Calculated properties

Compound	Symmetry	Theory	Result
rhombohedral Sc<sub>8</sub>P<sub>3</sub>NSe<sub>3</sub>	R-3m	r²SCAN	absorptive part ε<sub>2</sub> of the interband dielectric function averaged from 800 to 2500 nm 12
cubic AlZnAu	F-43m	r²SCAN	imaginary part of the interband dielectric function at 3 eV 4.2; imaginary part of the interband dielectric function at 5 eV 4.6
orthorhombic FrHCl<sub>2</sub>	Immm	r²SCAN+rVV10	volume 34.6 A^3/atom
monoclinic Mo<sub>2</sub>KO<sub>2</sub>F<sub>9</sub>	P2/c	r²SCAN+rVV10	electron effective mass m* 21.00 m₀
monoclinic Ga<sub>2</sub>Ca<sub>5</sub>Ge<sub>5</sub>	C2/m	r²SCAN	nearest-neighbour Ga–Ge distance 2.44 angstrom; d<sub>NN</sub>(Ge–Ge) 2.91 angstrom; nearest-neighbour Ca–Ge distance 3.04 angstrom; nearest-neighbour Ca–Ga distance 3.11 angstrom
monoclinic RuZr<sub>4</sub>Hf	C2/m	r²SCAN	L* 79; a* 2; CIE b* 0.00; C* 2
K2SrPuF8	I-4m2	r²SCAN+U	volume 16.4 A^3/atom
monoclinic Mo<sub>5</sub>W<sub>7</sub>	C2/m	r²SCAN	C44 132 GPa; C55 173 GPa; C66 130 GPa; C15 -0.4 GPa; C25 0.8 GPa; C35 -0.1 GPa
monoclinic AuTeO<sub>4</sub>	C2/m	r²SCAN	theoretical energy gap 0.72 eV
trigonal PtS<sub>2</sub>O<sub>6</sub>F<sub>2</sub>	P-3	r²SCAN+rVV10	absolute value of the spin moment μ<sub>S</sub> at the Pt site (SOC included) 1.29 μB; total spin moment M<sub>spin</sub> with spin–orbit coupling (SOC) 1.93 μB per formula unit
triclinic C<sub>15</sub>H<sub>13</sub>Cl<sub>3</sub>N<sub>4</sub>O<sub>3</sub>S	P-1	r²SCAN+rVV10	electron occupation of the 2p subshell per nitrogen atom 3.5; N 2p-band center vs. VBM (occupied states) -5.14 eV; electron occupation of the 3p subshell per sulfur atom 4.3; S 3p-band center vs. VBM (occupied states) -1.40 eV; electron occupation of the 3p subshell per chlorine atom 5.1; Cl 3p-band center vs. VBM (occupied states) -3.54 eV
CaFeRhGe2	I-4m2	r²SCAN	net spin moment 0.00 μB/atom
orthorhombic Sn<sub>2</sub>AlSr<sub>2</sub>	Ibam	r²SCAN	volume-specific absorption cross-section σ<sub>abs</sub>/V of a small sphere in H₂O (400–700 nm) 13 μm²/μm³; volume-specific absorption cross-section σ<sub>abs</sub>/V of a small sphere in H₂O (700–1350 nm) 7.4 μm²/μm³
cubic ZnMgSi	F-43m	r²SCAN	formation enthalpy -0.05 eV/atom
rhombohedral Ga<sub>4</sub>Co<sub>8</sub>Fe<sub>3</sub>Hf	R-3m	r²SCAN	density of states at the Fermi energy including spin-orbit interaction 0.42 per eV per atom
orthorhombic SnInBa<sub>2</sub>S<sub>5</sub>	Cmc2<sub>1</sub>	r²SCAN+rVV10	shear modulus G 21.4 GPa; tensile modulus 55.1 GPa; lateral contraction ratio ν 0.29; ρ 4.66 g cm⁻³; bulk modulus B 41.0 GPa; universal anisotropy 0.47